{"compound": "Au₄TiMg₃", "space_group": "Pmmm, #47", "method": "DFT (r2SCAN)", "Mg–Au nearest-neighbor distance [Å]": 2.81, "Ti–Au nearest-neighbor distance [Å]": 2.81}
{"compound": "In₂Zn₃La₃", "space_group": "Cmcm, #63", "method": "DFT (r2SCAN)", "nearest-neighbour Zn–Zn distance [Å]": 2.64, "Zn–In nearest-neighbor distance [Å]": 2.78, "La–Zn nearest-neighbor distance [Å]": 3.22}
{"compound": "SnAg₃", "space_group": "Cmcm, #63", "method": "DFT (r2SCAN)", "nearest-neighbour Ag–Ag distance [Å]": 2.94, "Ag–Sn nearest-neighbor distance [Å]": 2.97}
{"compound": "RaZnPH", "space_group": "P3m1", "method": "DFT (r2SCAN)", "Zn–H nearest-neighbor distance [Å]": 1.71, "Zn–P nearest-neighbor distance [Å]": 2.51, "Ra–H nearest-neighbor distance [Å]": 2.58}
{"compound": "Nb₂CuLaO₇Cl", "space_group": "Pbam, #55", "method": "r²SCAN+U", "Nb–O nearest-neighbor distance [Å]": 1.77, "Cu–O nearest-neighbor distance [Å]": 1.86, "Cu–Cl nearest-neighbor distance [Å]": 2.38, "La–O nearest-neighbor distance [Å]": 2.48}
{"compound": "PtNb₄C₂", "space_group": "Cmcm, #63", "method": "DFT (r2SCAN)", "Nb–C nearest-neighbor distance [Å]": 2.18, "Nb–Pt nearest-neighbor distance [Å]": 2.64}
{"compound": "La₅BaS₆", "space_group": "C2/m, #12", "method": "r²SCAN+rVV10", "La–S nearest-neighbor distance [Å]": 2.89, "Ba–S nearest-neighbor distance [Å]": 3.05}
{"compound": "Tl₂Hg₂Se", "space_group": "R3̄m, #166", "method": "r²SCAN+rVV10", "nearest-neighbour Hg–Hg distance [Å]": 3.01, "Tl–Se nearest-neighbor distance [Å]": 3.13}
{"compound": "MnCrHf", "space_group": "Imma, #74", "method": "DFT (r2SCAN)", "Cr–Mn nearest-neighbor distance [Å]": 2.54, "Hf–Mn nearest-neighbor distance [Å]": 2.92}
{"compound": "W₂DyKO₈", "space_group": "C2/c, #15", "method": "DFT (r2SCAN)", "W–O nearest-neighbor distance [Å]": 1.78, "Dy–O nearest-neighbor distance [Å]": 2.27, "K–O nearest-neighbor distance [Å]": 2.78}
{"compound": "HgKBrF₂", "space_group": "P2₁/m, #11", "method": "r²SCAN+rVV10", "Hg–F nearest-neighbor distance [Å]": 2.16, "Hg–Br nearest-neighbor distance [Å]": 2.51, "K–F nearest-neighbor distance [Å]": 2.52}
{"compound": "CrSc₂Cs₃Se₆", "space_group": "C2/m, #12", "method": "r²SCAN+rVV10", "Cr–Se nearest-neighbor distance [Å]": 2.62, "Sc–Se nearest-neighbor distance [Å]": 2.73, "Cs–Se nearest-neighbor distance [Å]": 3.49}
{"compound": "CaIrGaSn", "space_group": "Cmc21", "method": "DFT (r2SCAN)", "Ir–Ga nearest-neighbor distance [Å]": 2.61, "Ir–Sn nearest-neighbor distance [Å]": 2.68, "Ca–Ir nearest-neighbor distance [Å]": 2.99}
{"compound": "Zn₄RuCe₂", "space_group": "P4/nmm, #129", "method": "DFT (r2SCAN)", "nearest-neighbour Zn–Zn distance [Å]": 2.51, "Ce–Ru nearest-neighbor distance [Å]": 2.58, "Ce–Zn nearest-neighbor distance [Å]": 3.03}
{"compound": "HoPdGa", "space_group": "Pnma", "method": "DFT (r2SCAN)", "Pd–Ga nearest-neighbor distance [Å]": 2.58, "Ho–Pd nearest-neighbor distance [Å]": 2.89}
{"compound": "CuRhLa₂", "space_group": "Amm2, #38", "method": "DFT (r2SCAN)", "Rh–Cu nearest-neighbor distance [Å]": 2.83, "La–Rh nearest-neighbor distance [Å]": 2.85, "La–Cu nearest-neighbor distance [Å]": 2.98}